DFT results

[r2SCAN-D4//ωB97X-D3(BJ)] the gas-phase dissociative electron attachment e⁻ + AlH2(OiPr) → AlH(OiPr) + H⁻ (remark: not checked against measurements): 0 K thermochemical threshold energy = 2.72 eV
[PBE0-D3(BJ)//ωB97X-D3(BJ)] the gas-phase dissociative electron attachment e⁻ + AlMe3(C2H4) → AlMe2(C2H4) + CH3⁻ (remark: not checked against measurements): 0 K thermochemical threshold energy = 2.55 eV
[CCSD(T)//ωB97X-D3(BJ)] the gas-phase ion-pair formation e⁻ + NiHF → NiH⁺ + F⁻ + e⁻ (remark: not checked against measurements): 0 K thermochemical threshold energy = 9.63 eV
[ωB97M-V//ωB97X-D3(BJ)] gas-phase dissociative electron attachment e⁻ + Zr(MeCp)2 → Zr(MeCp) + MeCp⁻ (remark: not checked against measurements; a ground state's spin is unsure): 0 K thermochemical threshold energy = 3.28 eV
[B2GP-PLYP-D3(BJ)//ωB97X-D3(BJ)] gas-phase dissociative electron attachment e⁻ + BCl2(NMe3) → BCl2⁻ + NMe3 (remark: not checked against measurements): 0 K thermochemical threshold energy = 0.22 eV
[ωB97M-V//ωB97X-D3(BJ)] the gas-phase dissociative electron attachment e⁻ + 1,2,4,5-C6H2F4 → C6HF4⁻ (SMILES Fc1[c]c(F)c(F)cc1F) + H, parent molecule: 1,2,4,5-tetrafluorobenzene (remark: not checked against measurements): 0 K thermochemical threshold energy = 2.06 eV
[B2GP-PLYP-D3(BJ)//ωB97X-D3(BJ)] the gas-phase dissociative ionization e⁻ + Ge(NH2) → Ge + NH2⁺ + 2 e⁻ (remark: not checked against measurements; an atom's spin-orbit lowering may be too small): 0 K thermochemical threshold energy = 14.72 eV
[CCSD(T)//ωB97X-D3(BJ)] the gas-phase dissociative electron attachment e⁻ + BMe2I → BMe2⁻ + I (remark: not checked against measurements): 0 K thermochemical threshold energy = 3.49 eV
[B2GP-PLYP-D3(BJ)//ωB97X-D3(BJ)] gas-phase dissociative electron attachment e⁻ + Hacac → CH3C(CH)OH + CH3CO⁻, parent molecule: acetylacetone (enol) (remark: not checked against measurements): 0 K thermochemical threshold energy = 4.39 eV
[CCSD(T)//ωB97X-D3(BJ)] gas-phase dissociative electron attachment e⁻ + EtCOMe → CH3CO⁻ + C2H5, parent molecule: 2-butanone (remark: not checked against measurements): 0 K thermochemical threshold energy = 3.10 eV
[CCSD(T)//ωB97X-D3(BJ)] gas-phase dissociative electron attachment e⁻ + SiH2(OEt)2 → SiH2(OEt)⁻ + OEt (remark: not checked against measurements; a structure keeps a stray imaginary mode): 0 K thermochemical threshold energy = 3.78 eV
[r2SCAN-D4//ωB97X-D3(BJ)] the gas-phase dissociative electron attachment e⁻ + ReO3H → ReO3 + H⁻ (remark: not checked against measurements): 0 K thermochemical threshold energy = 2.78 eV
[CCSD(T)//ωB97X-D3(BJ)] the gas-phase dissociative electron attachment e⁻ + Me2CO → CH3C(O)CH2⁻ + H, parent molecule: acetone (remark: not checked against measurements): 0 K thermochemical threshold energy = 2.38 eV
[r2SCAN-D4//ωB97X-D3(BJ)] loss of Cl⁻ from ZnClI on gas-phase electron attachment to leave neutral ZnI (remark: not checked against measurements): 0 K thermochemical threshold energy = 0.72 eV
[ωB97M-V//ωB97X-D3(BJ)] the gas-phase ion-pair formation e⁻ + InH(OMe)2 → In(OMe)2⁺ + H⁻ + e⁻ (remark: not checked against measurements): 0 K thermochemical threshold energy = 9.59 eV
[CCSD(T)//ωB97X-D3(BJ)] dissociative ionization of gaseous SiH2(C2H4) to SiH2⁺ + C2H4 + 2e⁻ by electron impact (remark: not checked against measurements): 0 K thermochemical threshold energy = 10.96 eV
[ωB97M-V//ωB97X-D3(BJ)] dissociative ionization of gas-phase SiClBrI by electron impact to give SiClI⁺ + Br + 2e⁻ (remark: not checked against measurements): 0 K thermochemical threshold energy = 11.17 eV
[ωB97M-V//ωB97X-D3(BJ)] gas-phase dissociative ionization e⁻ + OPh → Ph + O⁺ + 2 e⁻, parent molecule: phenoxyl radical (remark: not checked against measurements; unsure, as CCSD(T) disagrees): 0 K thermochemical threshold energy = 19.29 eV
[ωB97M-V//ωB97X-D3(BJ)] gas-phase dissociative ionization e⁻ + WCp(CO)2 → WCp(CO)⁺ + CO + 2 e⁻ (remark: not checked against measurements; a ground state's spin is unsure): 0 K thermochemical threshold energy = 8.84 eV
[PBE0-D3(BJ)//ωB97X-D3(BJ)] gas-phase dissociative electron attachment e⁻ + InCl2(NMe2) → InCl(NMe2) + Cl⁻ (remark: not checked against measurements): 0 K thermochemical threshold energy = 0.08 eV
[PBE0-D3(BJ)//ωB97X-D3(BJ)] loss of F⁻ from TaOF2 on gas-phase electron attachment to leave neutral TaOF (remark: not checked against measurements): 0 K thermochemical threshold energy = 3.41 eV
[r2SCAN-D4//ωB97X-D3(BJ)] the gas-phase ion-pair formation e⁻ + Cu(NHMe) → Cu⁻ + NHMe⁺ (rearranged) + e⁻ (remark: not checked against measurements): 0 K thermochemical threshold energy = 7.12 eV
[r2SCAN-D4//ωB97X-D3(BJ)] gas-phase dissociative electron attachment e⁻ + SiCl2(NMe2) → SiCl(NMe2)⁻ + Cl (remark: not checked against measurements): 0 K thermochemical threshold energy = 2.58 eV
[ωB97M-V//ωB97X-D3(BJ)] gas-phase ion-pair formation e⁻ + CpH → Cp⁺ + H⁻ + e⁻, parent molecule: cyclopentadiene (remark: not checked against measurements): 0 K thermochemical threshold energy = 10.99 eV